DFT results

TaSrF7 (space group #11), Sr-site La; r2SCAN with HSE06 band edges (remark: further charges may be stable; Its formation energy is below zero at every Fermi level, so either the crystal takes up this defect in bulk, or a competing phase that would limit it isn't listed); unpaired-spin count for q = +1 0.00; unpaired-spin count for q = 0 1
Ir2S3 (space group #60), S-site N, site 4c at 0 0.55 0.25; r2SCAN with HSE06 band edges; unpaired-spin count for q = +1 0.00; unpaired-spin count for q = 0 1; unpaired-spin count for q = -1 0.00
ScAlO3 perovskite (space group Pnma), F on O's site, site 4c at 0.46 0.25 0.62; r2SCAN with HSE06 band edges (remark: further charges may be stable); unpaired-spin count for q = +1 0.00; unpaired-spin count for q = 0 1
Hf3O3N2 (space group Cm), C on O's site, site 2a at 0.17 0 0.87; r2SCAN with HSE06 band edges (remark: further charges may be stable); unpaired-spin count for q = +4 0.00; unpaired-spin count for q = +3 1; unpaired-spin count for q = +2 0.00; unpaired-spin count for q = -2 0.00
AgLa3O6 (space group #10), Ag-on-La antisite defect, site 2n at 0.39 0.5 0.23; r2SCAN with HSE06 band edges (remark: further charges may be stable); unpaired-spin count for q = 0 0.00; unpaired-spin count for q = -1 1
VCa2O4Cl (space group #57), Ca-on-vanadium antisite defect; r2SCAN with HSE06 band edges; unpaired-spin count for q = +3 0.00; unpaired-spin count for q = +2 1; unpaired-spin count for q = +1 0.00; unpaired-spin count for q = 0 1; unpaired-spin count for q = -2 1; unpaired-spin count for q = -3 0.00
tetragonal perovskite TiBaO3, Ba-site Ni; r2SCAN with HSE06 band edges (remark: further charges may be stable; By its imaginary polar vibration the perfect crystal would distort at 0 K, and these numbers are for the undistorted form); unpaired-spin count for q = +2 2; unpaired-spin count for q = +1 1; unpaired-spin count for q = -1 1
SmNa3Br6 (space group #148), Na interstitial; r2SCAN+rVV10 with HSE06 band edges (remark: further charges may be stable); unpaired-spin count for q = +1 0.00; unpaired-spin count for q = 0 1
wurtzite BeO (space group #186), O-site C; r2SCAN with HSE06 band edges; unpaired-spin count for q = -2 0.00
CuMg2InS4 (space group I-42m), F on S's site; r2SCAN with HSE06 band edges; unpaired-spin count for q = +1 0.00; unpaired-spin count for q = 0 1; unpaired-spin count for q = -1 0.00
ZrHfO4 (space group #65), Hf-site Al; r2SCAN with HSE06 band edges; unpaired-spin count for q = +2 1; unpaired-spin count for q = +1 0.00; unpaired-spin count for q = 0 1; unpaired-spin count for q = -1 0.00
Ta2BaO6 (space group #162), O-site F; r2SCAN with HSE06 band edges; unpaired-spin count for q = +1 0.00; unpaired-spin count for q = 0 1; unpaired-spin count for q = -1 0.00
Sc2O2S (space group #194), Sc-site Ni; r2SCAN with HSE06 band edges; unpaired-spin count for q = 0 1; unpaired-spin count for q = -1 2; unpaired-spin count for q = -2 1
WMgCa2O6 (space group #14), O-site F, site 4e at 0.26 0.72 0.45; r2SCAN with HSE06 band edges (remark: further charges may be stable); unpaired-spin count for q = +1 0.00; unpaired-spin count for q = 0 1
NbAg3Se2S2 (space group #35), Ag-on-Nb antisite defect; r2SCAN+rVV10 with HSE06 band edges (remark: further charges may be stable); unpaired-spin count for q = -1 1; unpaired-spin count for q = -2 2; unpaired-spin count for q = -3 1
CuLaOS (space group #129), vacant O site; r2SCAN with HSE06 band edges (remark: further charges may be stable); unpaired-spin count for q = +2 0.00; unpaired-spin count for q = +1 1; unpaired-spin count for q = 0 0.00
Zn2GeSiN4 (space group #82), Ge-on-Zn antisite defect, site 2a at 0 0 0; r2SCAN with HSE06 band edges; unpaired-spin count for q = +2 0.00; unpaired-spin count for q = +1 1; unpaired-spin count for q = 0 0.00
Mg2GeO4 (space group Fd-3m), F on O's site; r2SCAN with HSE06 band edges; unpaired-spin count for q = +1 0.00; unpaired-spin count for q = 0 1; unpaired-spin count for q = -1 0.00
CuYSe2 (space group #10), Y interstitial; r2SCAN with HSE06 band edges; unpaired-spin count for q = +3 0.00; unpaired-spin count for q = +2 1; unpaired-spin count for q = +1 0.00
B1 SrS, S-site P; r2SCAN+rVV10 with HSE06 band edges; unpaired-spin count for q = +3 0.00; unpaired-spin count for q = +1 2; unpaired-spin count for q = 0 1; unpaired-spin count for q = -1 0.00
sillimanite (Al2SiO5), Al-site Ti, site 4c at 0.15 0.25 0.36; r2SCAN with HSE06 band edges; unpaired-spin count for q = +1 0.00; unpaired-spin count for q = 0 1; unpaired-spin count for q = -1 0.00; unpaired-spin count for q = -2 1
Ca4GeN4 (space group #14), Ge interstitial; r2SCAN with HSE06 band edges (remark: further charges may be stable); unpaired-spin count for q = +2 0.00; unpaired-spin count for q = 0 2; unpaired-spin count for q = -1 1; unpaired-spin count for q = -2 0.00
CaB5O8(OH)·H2O (space group P21/c), Li on Ca's site; r2SCAN+rVV10 with HSE06 band edges (remark: further charges may be stable); unpaired-spin count for q = 0 1; unpaired-spin count for q = -1 0.00
BaZnP2O7 (space group P-1), Al on Zn's site; r2SCAN with HSE06 band edges; unpaired-spin count for q = +1 0.00; unpaired-spin count for q = 0 1; unpaired-spin count for q = -1 0.00
Cs3Pr2PmS6 (space group C2/m), S vacancy, site 4i at 0.23 0 0.69; r2SCAN+rVV10 with HSE06 band edges (remark: further charges may be stable); unpaired-spin count for q = +2 0.00; unpaired-spin count for q = +1 1
Zn3MgSe4 (space group #215), Zn-on-Se antisite defect; r2SCAN with HSE06 band edges; unpaired-spin count for q = +2 0.00; unpaired-spin count for q = +1 1; unpaired-spin count for q = 0 0.00; unpaired-spin count for q = -1 1
CaMgSi2O6 (space group C2/c), Si on Mg's site; r2SCAN with HSE06 band edges (remark: further charges may be stable); unpaired-spin count for q = +2 0.00; unpaired-spin count for q = +1 1; unpaired-spin count for q = 0 0.00
Y2Te3 (space group #166), vacant Te site, site 6c at 0 0 0.22; r2SCAN+rVV10 with HSE06 band edges (remark: further charges may be stable); unpaired-spin count for q = +2 0.00; unpaired-spin count for q = +1 1; unpaired-spin count for q = 0 0.00
P2O5 (space group Fdd2), S on O's site, site 16b at 0.08 0.31 0.02; r2SCAN with HSE06 band edges (remark: further charges may be stable); unpaired-spin count for q = +4 0.00; unpaired-spin count for q = +2 0.00; unpaired-spin count for q = +1 1; unpaired-spin count for q = 0 0.00
two-layer pseudowollastonite (CaSiO3) (space group C2/c), Li on Ca's site, site 8f at 0.09 0.24 0.5; r2SCAN with HSE06 band edges (remark: further charges may be stable); unpaired-spin count for q = 0 1; unpaired-spin count for q = -1 0.00
MgRbAsI6 (space group #149), Mg-on-As antisite defect; r2SCAN+rVV10 with HSE06 band edges (remark: further charges may be stable); unpaired-spin count for q = 0 1; unpaired-spin count for q = -1 0.00
Li2CdSnS4 (space group Pmn21), N on S's site, site 2a at 0 0.68 0.63; r2SCAN with HSE06 band edges; unpaired-spin count for q = +3 0.00; unpaired-spin count for q = +2 1; unpaired-spin count for q = +1 0.00; unpaired-spin count for q = 0 1; unpaired-spin count for q = -1 0.00